Simulation summary

GdVO3 (space group Pnma); PBEsol+U; high-frequency dielectric constant 6.84; ionic permittivity 13.3; refractive index (RI) 2.62; birefringence 0.128; reflectance in the transparent region below the gap 0.200; clamped-ion polarisability 8.94 Å³ per formula unit
silver hexafluorotantalate (space group #163); r²SCAN; high-frequency dielectric constant 2.31; ionic permittivity 3.63; refractive index (RI) 1.52; birefringence 0.037; reflectance in the transparent region below the gap 0.043; clamped-ion polarisability 9.51 Å³ per formula unit
CaPdF$_5$ (space group #71); r2SCAN and HSE06 (remark: has imaginary modes); high-frequency dielectric constant 3.11; refractive index (RI) 1.76; birefringence 0.548; reflectance in the transparent region below the gap 0.076; clamped-ion polarisability 10.7 Å³ per formula unit; highest polar LO phonon frequency 678 1/cm
ZnBeTe$_2$ (space group #31); HSE06; high-frequency dielectric constant 7.03; refractive index (RI) 2.65; birefringence 0.027; reflectance in the transparent region below the gap 0.205; clamped-ion polarisability 16.1 Å³ per formula unit
FeTiTaO$_6$ (space group #102); HSE06; high-frequency dielectric constant 5.55; refractive index (RI) 2.36; birefringence 0.142; reflectance in the transparent region below the gap 0.163; clamped-ion polarisability 14.1 Å³ per formula unit
LuBiO$_3$ (space group #62); HSE06; high-frequency dielectric constant 5.01; refractive index (RI) 2.24; birefringence 0.066; reflectance in the transparent region below the gap 0.146; clamped-ion polarisability 9.84 Å³ per formula unit
Sr$_6$HoSc(BO$_3$)$_6$ (space group #148); r²SCAN; high-frequency dielectric constant 3.09; ionic permittivity 8.00; refractive index (RI) 1.76; birefringence 0.029; reflectance in the transparent region below the gap 0.075; clamped-ion polarisability 39.2 Å³ per formula unit
Sr2FeNbO6 (space group I4/m); r2SCAN+U and HSE06; high-frequency dielectric constant 4.76; ionic permittivity 41.3; refractive index (RI) 2.18; birefringence 0.007; reflectance in the transparent region below the gap 0.138; clamped-ion polarisability 16.6 Å³ per formula unit